DFT results

When Ga dissolved interstitially in a-SiCN:H with 21% H (q = +3, E_F = E_g/2 above the VBM, average of the lowest-energy sites of all cells) is calculated with r2SCAN+rVV10 on r2SCAN geometries (remark: not checked against measurements; the glass is a bond-switching model; the guest binds to a flaw of the glass in some cells; the glass settled further in some cells), the E_sol (ref. bulk Ga) is 3.41 eV and the solution energy relative to a free Ga atom is 0.38 eV.